Calculated properties

At the PBEsol level, Al2O3: the α-Al2O3(0001) surface with 1 F, 1 O and 1 H added, structure 795493 shows an energy from the start of 0.75 eV.